Computed values

Crystal, System, Method, Remark, Result
clean Ru(0001) surface, "reaction [C5H9O2]* + Hf(NMe2)4 → NMe2* + [C5H9O2]Hf(NMe2)3* (Hf(NMe2)4 = tetrakis(dimethylamido)hafnium) at a full inhibitor layer of pivalic acid (bound by tBuCOOH → C5H9O2* + ½ H2; 3.8 per nm²), less one molecule per cell,, 1.57 nm² supercell, gas pressure 10 Pa", transition-state theory on r²SCAN+rVV10, not checked against measurements; with estimated vibrations, "log₁₀ of the Arrhenius prefactor for the surface reaction starting from the adsorbed state, in s⁻¹, at 250 °C 8.6; lg(k/s⁻¹) for the reaction starting from the adsorbed state, 250 °C -8.1"
a-Si3N4 slab terminated by NH2 (4.3 nm⁻²) and NH (4.3 nm⁻²), "reaction N-H* + Ru(PhEt)(Et-chd) → N-Ru(Et-chd)(PhEt·H)* (Ru(PhEt)(Et-chd) = (1-ethyl-1,4-cyclohexadiene)(ethylbenzene)ruthenium) at a full inhibitor layer of butanal (bound by butanal → C4H8O*; 0.9 per nm²), 1.16 nm² supercell, gas pressure 10 Pa", transition-state theory on r²SCAN+rVV10, not checked against measurements; an unconfirmed saddle; its edge-sharing tetrahedra may be unusually reactive; one patch of a glass that a learned potential made; the slab has a lower form; with estimated vibrations, "log₁₀ of the Arrhenius prefactor for the surface reaction starting from the adsorbed state, in s⁻¹, at 250 °C 12.6; lg(k/s⁻¹) for the reaction starting from the adsorbed state, 250 °C -6.7"
amorphous SiO2 with 4.1 OH per nm², "reaction O-H* + MoCl5 → O-MoCl4* + HCl at a full inhibitor layer of butanoic acid (bound by nPrCOOH + OH* → C4H7O2* + H2O; 3.4 per nm²), 1.45 nm² cell, gas at 10 Pa", transition-state theory on r²SCAN+rVV10, not checked against measurements; an unconfirmed saddle; one patch of a glass that a learned potential made; the slab has a lower form; with estimated vibrations, "log₁₀ of the Arrhenius prefactor for the surface reaction starting from the adsorbed state, in s⁻¹, at 400 °C 13.2; lg(k/s⁻¹) for the reaction starting from the adsorbed state, 400 °C -8.0"
bare W(110), "reaction [C5H7O2]* + Mo(NMe2)4 → NMe2* + [C5H7O2]Mo(NMe2)3* (Mo(NMe2)4 = tetrakis(dimethylamido)molybdenum) at a full inhibitor layer of acetylacetone (enol) (bound by Hacac → C5H7O2* + ½ H2; 2.7 per nm²), 1.48 nm² cell, gas at 10 Pa", transition-state theory on r²SCAN+rVV10, "not checked against measurements; from a constrained structure, not a true saddle; with estimated vibrations", "log₁₀ of the Arrhenius prefactor for the surface reaction starting from the adsorbed state, in s⁻¹, at 250 °C 8.6; lg(k/s⁻¹) for the reaction starting from the adsorbed state, 250 °C -32.7"
clean Mo(110) surface, "reaction [C2H5O]* + Ru(EtCp)2 → EtCp* + [C2H5O]Ru(EtCp) (Ru(EtCp)2 = bis(ethylcyclopentadienyl)ruthenium) at a full inhibitor layer of ethanol (bound by EtOH → C2H5O* + ½ H2; 5.9 per nm²), 1.54 nm² supercell, gas pressure 10 Pa", transition-state theory on r²SCAN+rVV10, "not checked against measurements; a structure isn't fully relaxed; an inhibitor lifts off the surface, over an unknown barrier; from a constrained structure, not a true saddle; with estimated vibrations", "log₁₀ of the Arrhenius prefactor for the surface reaction starting from the adsorbed state, in s⁻¹, at 250 °C 12.9; lg(k/s⁻¹) for the reaction starting from the adsorbed state, 250 °C -37.7"
amorphous HfO2 with 6.7×10¹⁴ OH/cm², "reaction [C4H9S]* + Hf(MeCp)2Me2 → Me* + [C4H9S]Hf(MeCp)2Me (Hf(MeCp)2Me2 = dimethylbis(methylcyclopentadienyl)hafnium) at a full inhibitor layer of butanethiol (bound by BuSH + OH* → C4H9S* + H2O; 3.3 per nm²), less one molecule per cell,, 1.19 nm² supercell, gas pressure 10 Pa", transition-state theory on r²SCAN+rVV10, not checked against measurements; one patch of a glass that a learned potential made; with estimated vibrations, "log₁₀ of the Arrhenius prefactor for the surface reaction starting from the adsorbed state, in s⁻¹, at 250 °C 11.7; lg(k/s⁻¹) for the reaction starting from the adsorbed state, 250 °C -0.6"
clean (100)-oriented TiN surface, "reaction IMe → C5H7N2* + H* (by C-H scission, with the H going to the surface's N; IMe = 1,3-dimethylimidazol-2-ylidene), 1.16 nm² supercell, gas pressure 10 Pa", transition-state theory on r²SCAN+rVV10, this method missed its lab check on sticking probabilities; with estimated vibrations, "log₁₀ of the Arrhenius prefactor for the surface reaction starting from the adsorbed state, in s⁻¹, at 250 °C 12.2; lg(k/s⁻¹) for the reaction starting from the adsorbed state, 250 °C 3.5"